DFT results

ωB97M-V//ωB97X-D3(BJ) gives gaseous SiCl2(NH2) (name: amidodichlorosilicon) a Si(3p) character of the attached electron's orbital at the anion's equilibrium geometry of 35 %, a Si(3s) character of the attached electron's orbital at the anion's equilibrium geometry of 31 %, a Cl(3p) character of the attached electron's orbital at the anion's equilibrium geometry of 23 % and a root-mean-square radius of the excess electron's orbital at the optimized anion geometry of 1.9 Å.
ωB97M-V//ωB97X-D3(BJ) predicts that gaseous SiF(OMe) (name: fluoro(methoxo)silicon) (remark: the ion is at best metastable) has a Si(3p) character of the attached electron's orbital at the anion's equilibrium geometry of 84 %, a F(2p) character of the attached electron's orbital at the anion's equilibrium geometry of 4 %, an excess-electron MO fraction outside the free atoms' occupied AO shells (optimized anion) of 7 % and a root-mean-square radius of the excess electron's orbital at the optimized anion geometry of 2.4 Å.
ωB97M-V//ωB97X-D3(BJ) gives gaseous SiFCl (name: chlorofluorosilylene) a Si(3p) character of the attached electron's orbital at the anion's equilibrium geometry of 86 %, a Cl(3p) character of the attached electron's orbital at the anion's equilibrium geometry of 6 %, a F(2p) character of the attached electron's orbital at the anion's equilibrium geometry of 5 % and a root-mean-square radius of the excess electron's orbital at the optimized anion geometry of 2.0 Å.
ωB97M-V//ωB97X-D3(BJ) predicts that gaseous SiPh(OMe) (name: methoxo(phenyl)silicon) has a Si(3p) character of the attached electron's orbital at the anion's equilibrium geometry of 66 %, a C(2p) character of the attached electron's orbital at the anion's equilibrium geometry of 26 %, an O(2p) character of the attached electron's orbital at the anion's equilibrium geometry of 5 % and a root-mean-square radius of the excess electron's orbital at the optimized anion geometry of 2.5 Å.
ωB97M-V//ωB97X-D3(BJ) gives gaseous SiHI (name: iodosilylene) a Si(3p) character of the attached electron's orbital at the anion's equilibrium geometry of 90 %, an I(5p) character of the attached electron's orbital at the anion's equilibrium geometry of 8 % and a root-mean-square radius of the excess electron's orbital at the optimized anion geometry of 2.0 Å.
ωB97M-V//ωB97X-D3(BJ) gives gaseous SiCl2(SMe) (name: dichloro(methanethiolato)silicon) a Si(3p) character of the attached electron's orbital at the anion's equilibrium geometry of 37 %, a Si(3s) character of the attached electron's orbital at the anion's equilibrium geometry of 27 %, a Cl(3p) character of the attached electron's orbital at the anion's equilibrium geometry of 20 %, a S(3p) character of the attached electron's orbital at the anion's equilibrium geometry of 11 % and a root-mean-square radius of the excess electron's orbital at the optimized anion geometry of 2.0 Å.
ωB97M-V//ωB97X-D3(BJ) gives gaseous SiEtCl2 (name: dichloro(ethyl)silicon) a Si(3p) character of the attached electron's orbital at the anion's equilibrium geometry of 42 %, a Si(3s) character of the attached electron's orbital at the anion's equilibrium geometry of 25 %, a Cl(3p) character of the attached electron's orbital at the anion's equilibrium geometry of 17 %, a C(2p) character of the attached electron's orbital at the anion's equilibrium geometry of 10 % and a root-mean-square radius of the excess electron's orbital at the optimized anion geometry of 1.9 Å.
ωB97M-V//ωB97X-D3(BJ) gives gaseous SiH(NMe2)2 (name: bis(dimethylamido)hydridosilicon) a Si(3p) character of the attached electron's orbital at the anion's equilibrium geometry of 62 %, a Si(3s) character of the attached electron's orbital at the anion's equilibrium geometry of 22 %, a H(1s) character of the attached electron's orbital at the anion's equilibrium geometry of 5 % and a root-mean-square radius of the excess electron's orbital at the optimized anion geometry of 1.8 Å.
ωB97M-V//ωB97X-D3(BJ) gives gaseous Si(vinyl)F2 (name: difluoro(vinyl)silicon) a Si(3p) character of the attached electron's orbital at the anion's equilibrium geometry of 41 %, a Si(3s) character of the attached electron's orbital at the anion's equilibrium geometry of 29 %, a F(2p) character of the attached electron's orbital at the anion's equilibrium geometry of 10 %, a C(2p) character of the attached electron's orbital at the anion's equilibrium geometry of 8 %, an excess-electron MO fraction outside the free atoms' occupied AO shells (optimized anion) of 5 % and a root-mean-square radius of the excess electron's orbital at the optimized anion geometry of 1.8 Å.
ωB97M-V//ωB97X-D3(BJ) gives gaseous SiH(NEt2)2 (name: bis(diethylamido)hydridosilicon) a Si(3p) character of the attached electron's orbital at the anion's equilibrium geometry of 60 %, a Si(3s) character of the attached electron's orbital at the anion's equilibrium geometry of 21 %, a N(2p) character of the attached electron's orbital at the anion's equilibrium geometry of 6 %, a H(1s) character of the attached electron's orbital at the anion's equilibrium geometry of 5 % and a root-mean-square radius of the excess electron's orbital at the optimized anion geometry of 1.8 Å.
ωB97M-V//ωB97X-D3(BJ) gives gaseous SiF(SH) (name: fluoro(sulfanyl)silicon) a Si(3p) character of the attached electron's orbital at the anion's equilibrium geometry of 87 %, a F(2p) character of the attached electron's orbital at the anion's equilibrium geometry of 5 % and a root-mean-square radius of the excess electron's orbital at the optimized anion geometry of 2.0 Å.
ωB97M-V//ωB97X-D3(BJ) predicts that gaseous SiMe2F (name: fluorodimethylsilicon) has a Si(3p) character of the attached electron's orbital at the anion's equilibrium geometry of 51 %, a Si(3s) character of the attached electron's orbital at the anion's equilibrium geometry of 23 %, a C(2p) character of the attached electron's orbital at the anion's equilibrium geometry of 7 %, a H(1s) character of the attached electron's orbital at the anion's equilibrium geometry of 7 %, a F(2p) character of the attached electron's orbital at the anion's equilibrium geometry of 5 % and an excess-electron MO fraction outside the free atoms' occupied AO shells (optimized anion) of 5 %.
ωB97M-V//ωB97X-D3(BJ) gives gaseous SiCl(OEt) (name: chloro(ethoxo)silicon) a Si(3p) character of the attached electron's orbital at the anion's equilibrium geometry of 86 %, a Cl(3p) character of the attached electron's orbital at the anion's equilibrium geometry of 5 %, an excess-electron MO fraction outside the free atoms' occupied AO shells (optimized anion) of 4 % and a root-mean-square radius of the excess electron's orbital at the optimized anion geometry of 2.1 Å.
ωB97M-V//ωB97X-D3(BJ) gives gaseous SiF3(NHMe) (name: trifluoro(methylamino)silane) (remark: the ion is at best metastable) a Si(3p) character of the attached electron's orbital at the anion's equilibrium geometry of 34 %, a Si(3s) character of the attached electron's orbital at the anion's equilibrium geometry of 29 %, a F(2p) character of the attached electron's orbital at the anion's equilibrium geometry of 18 %, an excess-electron MO fraction outside the free atoms' occupied AO shells (optimized anion) of 10 % and a root-mean-square radius of the excess electron's orbital at the optimized anion geometry of 1.8 Å.